Calculations on Hf(OiPr)4 adsorbed on Si0.5Ge0.5(100)-(2×1), with one H on each dimer atom (coverage 0.41 per nm², intact) with HSE06-D3//r2SCAN+rVV10 (remark: not checked against measurements; one random arrangement of the alloy; counts from the monomer, though the vapour can be largely dimers; at best metastable, as a reacted form is lower in r2SCAN+rVV10) yield an adsorption energy (negative if bound) of -0.97 eV.
With HSE06, we obtain for As on the N site adjacent to a N vacancy in gallium nitride (GaN) (net spin 0 μB at charge +1 and 1 μB at charge 0, in a metastable form at charge +1) a mass-weighted displacement ΔQ between the charge states (+1/0) of 3.09 amu^½ Å and a largest displacement of an atom between the charge states (+1/0) of 0.20 Å.
With rev-vdW-DF2//r2SCAN+rVV10, we obtain for EtSH adsorbed on bare amorphous Al2O3 (coverage 0.90 per nm², reacted: split into C2H5S (on Al) and H (on O), 1 S-H bond opened) (remark: not checked against measurements; one small patch, and a learned potential made the glass; other products may be lower) a reactive adsorption energy from the gas (negative if exothermic) of -1.62 eV.
With r²SCAN, we obtain for N on Si's site with added H near the interface of nitrided SiO2 on 4H-SiC(11-20) (2.3 Å into the 4H-SiC from interface 1) (remark: one site in one model; a metastable level in HSE06; the passivant doesn't stay bonded at the defect; includes a wider rearrangement of the stack; its depth differs with its charge; the same calculation in HSE06 missed its lab check) a transition level above valence band of 4H-SiC (+2/+1) of 0.91 eV and a transition level above valence band of 4H-SiC (+1/0) of 0.27 eV.
Calculations on a Ga atom (with a share of the trapped electrons; neighbours O at 1.88, 1.96, 2.00 and 2.22 Å; nearest metal In at 2.86 Å; 1.57 Å from the defect) at an O vacancy with one H 2.1 Å away (charge -1; as H on metal; the missing O was bonded to 2 In and 1 Ga; the metals nearest to the vacant site are Ga at 1.6 Å, In at 2.0 Å, In at 2.2 Å, In at 3.7 Å and Ga at 3.7 Å) in amorphous In-Ga oxide (In:Ga = 1:1) with r²SCAN (remark: not checked against measurements; a learned potential made the glass; it may ionize in a larger cell; metals trap two of the electrons, and in HSE06 such forms are almost never as stable as charge +1; without the cell's charged background, about 0.2 eV higher per unit of positive charge; with the core hole its sign may differ) yield an initial-state Ga 1s binding-energy shift (relative to its element's mean in the defect-free film) of -0.19 eV and an initial-state Ga 1s binding-energy shift (relative to the same atom without the defect) of -0.11 eV.
Calculations on Ba on Zr's site in monoclinic ZrO2 [P21/c] (net spin 0 μB at charge 0 and 1 μB at charge -1) with r²SCAN (remark: one charge is never the lowest (negative U); from an extrapolated curve; such barriers missed their lab check, and real ones can be far lower) yield a classical capture barrier from the configuration-coordinate curves (electron capture at charge 0) of 0.00 eV and a Marcus capture barrier (electron capture at charge 0) of 0.02 eV.
With rev-vdW-DF2, we obtain for Al-terminated NiAl(100) slab with adsorbed cyclo[CH2CH2CH2CHCH] a shortest bond from adsorbate C to surface Al of 2.02 Å and a longest C-C bond length within the adsorbate of 1.58 Å.
Calculations on the aqueous cleavage of the Ge-Ge bond of GeH(GeH3)2-GeH3 (a cluster model of germanium) by HF2⁻ with NH4⁺ (3 further explicit waters, etchant at 1 mol/L, its parts already together, direct path with no adduct) with ωB97M-V/SMD//B3LYP-D4 (remark: this method missed its lab check; rough, as its top isn't a saddle; ωB97M-V's barriers for Ge and SiGe are far above those from measured etch rates) yield a gas-phase electronic part of the Gibbs energy barrier at 25 °C of 176.7 kJ/mol, a continuum solvation part of the Gibbs energy barrier at 25 °C of -65.4 kJ/mol, a zero-point part of the Gibbs energy barrier at 25 °C of -2.5 kJ/mol, a thermal enthalpy part of the Gibbs energy barrier at 25 °C of 3.5 kJ/mol and an entropic (-TΔS) part of the Gibbs energy barrier at 25 °C of 44.3 kJ/mol.
Calculations on an N atom (in H7NSi3; bonded to 3 Si) of reacted trisilylamine (split into H7NSi3 (on N) and 2 × H (on Al)) on bare AlN(10-10) (coverage 1.08 per nm²) with PBEsol ΔSCF on r2SCAN+rVV10 geometries (remark: not checked against measurements; other products may be lower) yield a core-level N 1s binding-energy shift (relative to N bonded to 3 Si in gaseous SiH3(NSi2H6)) of -0.88 eV.
With r2SCAN+rVV10, we obtain for an O atom (bonded to 2 H, and to Ti of the surface; donating 2 H bonds to O) of intact adsorbed H2O on bare anatase TiO2(101) (coverage 0.86 per nm²) a bond length O-H of 0.97 Å, a bond length O-Ti (to the surface) of 2.25 Å, a shortest hydrogen-bond length from H to its acceptor (donated to O) of 2.28 Å and a height above the adsorbate-free surface's top heavy atom of 1.2 Å.
Calculations on Ga vacancy near the pseudomorphic Al0.25Ga0.75N/GaN(0001) interface (4.2 Å into the GaN from interface 2, the N face, (000-1), of GaN against Al0.25Ga0.75N, at a site bonded to 4 N) with r²SCAN (remark: one site in one model; one charge is only metastable; the defect moves or rebonds away from this site; a broken-symmetry spin state; the same calculation in HSE06 missed its lab check) yield a transition level above valence band of GaN (+2/+1) of -0.05 eV.
With r2SCAN+rVV10, we obtain for the system of one Cl atom and a single unsupported 1H-WSe2 sheet without defects (remark: bonds of the sheet break open; new bonds form within the sheet; the atom probably desorbs more easily than it passes) a zero-point correction to the barrier to pass through the sheet from where it lands of 0.02 eV.
With r²SCAN, we obtain for Mg on the Zn site adjacent to an O vacancy in zinc oxide (ZnO) (net spin 0 μB at charge +2 and 1 μB at charge +1) (remark: one charge is never the lowest (negative U); the pair isn't bound at some charges; from an extrapolated curve; such barriers missed their lab check, and real ones can be far lower) a classical capture barrier from the configuration-coordinate curves (electron capture at charge +2) of 0.16 eV, a Marcus capture barrier (electron capture at charge +2) of 0.17 eV and a Marcus capture barrier (hole capture at charge +1) of 0.00 eV.
With r²SCAN, we obtain for an O atom (bonded to 2 In and 1 Ga; 2.31 Å from the defect) at an O vacancy with one H 3.5 Å away (charge -1; as H on metal; the missing O was bonded to 1 In and 2 Ga; the metals nearest to the vacant site are In at 1.5 Å, Ga at 1.7 Å, In at 2.6 Å, Ga at 2.9 Å and Ga at 3.2 Å) in amorphous InGaZnO_x (In/Ga/Zn molar ratio 1/2/1) (remark: not checked against measurements; a learned potential made the glass; metals trap two of the electrons, and in HSE06 such forms are almost never as stable as charge +1; without the cell's charged background, about 0.2 eV higher per unit of positive charge; with the core hole its sign may differ) an initial-state O 1s binding-energy shift (relative to its element's mean in the defect-free film) of 0.02 eV and an initial-state O 1s binding-energy shift (relative to the same atom without the defect) of -0.17 eV.
With GGA-PBEsol, we obtain for Fe_6/RuO2(110) (clean surface) (lowest heaped or upright form) (remark: the slab's magnetism may be an artefact) a shortest Fe-Fe distance within the cluster of 2.26 Å, a shortest distance to a surface O atom of 1.85 Å, a net Bader charge on the cluster of 3.10 e, a net Hirshfeld spin moment on the cluster of 17.1 μB and an adhesion energy against the free cluster frozen in this shape (positive if bound) of 13.51 eV.
Calculations on Hf diffusion via vacancies in hafnium carbide (HfC) [#225] (self-diffusion) with PBEsol on r2SCAN geometries (remark: not checked against measurements; a lower path may be missing; activation energies built on it missed their lab check) yield a migration barrier (in all three dimensions) of 4.83 eV.
With DD-RSH-CAM, we obtain for Bi on the B site in zinc-blende boron nitride a distance from the Bi atom to its nearest neighbour, N (charge +2) of 1.91 Å, a displacement of the Bi atom from the lattice site (charge +2) of 0.01 Å, a distance from the Bi atom to its nearest neighbour, N (charge +1) of 1.97 Å, a displacement of the Bi atom from the lattice site (charge +1) of 0.00 Å, a distance from the Bi atom to its nearest neighbour, N (charge 0) of 2.01 Å and a displacement of the Bi atom from the lattice site (charge 0) of 0.02 Å.
Calculations on an O atom (neighbours Ga at 1.80 Å (which has 4 O), Ga at 1.91 Å (5 O), In at 2.18 Å (5 O); 1.93 Å from the defect) at an O vacancy (charge +2; the missing O was bonded to 1 In, 2 Ga and 1 Zn; nearest metals Ga at 2.1 Å, In at 2.2 Å, Ga at 2.3 Å, Zn at 2.4 Å and Ga at 3.6 Å) in amorphous InGaZnO4 quenched at 270 K/ps (1 eV broadening, energy scale calibrated to ZnO's measured peak) with r2SCAN with half a core hole (remark: not checked against measurements; a learned potential made the glass) yield a peak cross-section of the O K-edge absorption (the only peak) of 1.31 Mb.
Calculations on Cl on O's site in amorphous In-Zn oxide (In:Zn = 1:5) (mean over sites) with HISS (remark: a learned potential made the glass; not checked against measurements; the sites that gave a value needn't be typical; some of the neutral vacancies are shallow in r2SCAN, and may ionise in a larger cell) yield a Fermi level, counted upwards from the conduction band minimum, at which the ion takes two electrons and parts into a neutral O vacancy and a distant ion (charge +1) of 0.59 eV.
With RPBE on r2SCAN geometries, we obtain for Fe on the C site in tantalum hemicarbide (Ta2C) [#164] (remark: not checked against measurements) a solution energy (against bulk Fe and diamond) of 6.38 eV.
With rev-vdW-DF2, we obtain for solid Al2(hmds)2(Me)2(NH2)2 (molecular crystal, space group P21/c, 2 formula units per primitive cell, hypothetical packing copied from the Ga analogue) a mean Al-N bond length of 1.924 Å, a mean Al-C bond length of 1.978 Å, a shortest intermolecular H-H contact of 2.13 Å, a shortest intermolecular C-H contact of 2.79 Å and a shortest intermolecular C-C contact of 3.79 Å.
Calculations on a Ga atom (bonded to 4 O; 3.85 Å from the defect) at an O vacancy (charge +2; the missing O was bonded to 1 Ga and 2 Zn; nearest metals Zn at 2.3 Å, Zn at 2.4 Å, Ga at 2.5 Å, Zn at 2.9 Å and Ga at 3.0 Å) in amorphous InGaZnO_x (In/Ga/Zn molar ratio 1/3/6) with LAK on r2SCAN geometries (remark: such values missed their lab check; a learned potential made the glass) yield a quadrupole coupling C_Q of ⁷¹Ga of 28.7 MHz.
With r2SCAN+rVV10, we obtain for the band of the skeletal bend at C bonded to Mo and O (mixed with the skeletal bend at Mo bonded to three Al and five C; the 2nd highest in wavenumber of 4 such; 4 modes per cell) at the reacting site after the step Mo(CO)6 → Mo(CO)5* + CO* on clean (111) surface of aluminum (1.1 nm² cell) (remark: the product may have lower forms) a share of the named motion in the band of 66 %.
With r2SCAN with a full core hole, we obtain for an O atom (neighbours In at 2.14 Å (which has 5 O), In at 2.18 Å (6 O), In at 2.18 Å (6 O), In at 2.37 Å (6 O); 3.35 Å from the defect) at an O vacancy (charge +2; the missing O was bonded to 2 In and 1 Zn; nearest metals Zn at 2.1 Å, In at 2.5 Å, In at 2.5 Å, Zn at 2.6 Å and In at 3.4 Å) in amorphous In-Zn-O with In:Zn = 5:1 (1 eV broadening, energy scale calibrated to ZnO's measured peak) (remark: not checked against measurements; a learned potential made the glass) a peak cross-section of the O K-edge absorption (1st of 3 peaks) of 1.00 Mb, a peak cross-section of the O K-edge absorption (2nd of 3 peaks) of 0.75 Mb and a peak cross-section of the O K-edge absorption (3rd of 3 peaks) of 0.35 Mb.